Q: What does DFT (PBEsol) give for monoclinic InGaAl2Se6 (space group Pm)?
A: The mean distance from Se to its 2 nearest neighbours is 2.449 Å.

Task: estimate the DFT (PBE) result for GeSeS (space group Cc).
Answer: mean distance from Se to its 2 nearest neighbours 2.396 Å and mean distance from S to its 2 nearest neighbours 2.255 Å

Q: What does r2SCAN+D3(BJ) give for Te5Se (space group C2)?
A: The mean distance from Se to its 2 nearest neighbours is 2.630 Å and the mean distance from Te to its 2 nearest neighbours is 2.804 Å.